| Formula | Space group | Case | Functional | Remark | Computed bandgap energy [eV] |
|---|---|---|---|---|---|
| SnSiGe2 | I-42d | (110) surface, 8.4 Å film, hydrogen-capped | HSE06@PBE | - | 1.72 |
| Ti3Ni3GeSi2 | P-6, no. 174 | - | DFT-PBE | - | 0.00 |
| HfSnS2Se2 | Pm, no. 6 | sheet, 1 layer | DFT-HSE06 | doubtful: the step to a band edge, which was taken from another method's bands, may not hold here | 0.45 |
| tin | - | (001) film, about 9 Å thick, with Si for the outermost Sn | DFT-PBEsol | - | 0.00 |